First-principles data

* PdPtGe (palladium platinum germanide) (P1), Si substitutional on Ge (site 1 of 3), 1 out of 9: DFT-PBEsol energy of substitution -0.68 eV
* intermetallic MnPd₂ (Pnma), Co substitutional on Mn, 1 out of 8: PET-OMat-S (machine-learned potential) energy of substitution 1.08 eV